At the r²SCAN+rVV10 level, the reaction O-H* + SiMe(OMe)3 + H2O → O-SiMe(OMe)2* + MeOH + H2O (first ligand exchange) on hydroxylated α-cristobalite SiO2(101) (single silanols, 4.9 OH/nm²) (in-plane supercell area of 1.63 nm²) (remark: charges from the smooth valence density) shows an effective Bader charge at the TS geometry of the Si atom taking part in the reaction of 3.11 e.

According to r²SCAN+rVV10, the reaction H(g) + SiH3* → SiH2* + H2(g) (abstraction by a radical) at a surface C atom on (111) surface of diamond covered with hydrogen except at the reaction site (neighbouring C capped by H, 0.88 nm² simulation cell) has a Bader atomic charge Q(Si) of the reacting atom in the transition-state structure of 2.73 e.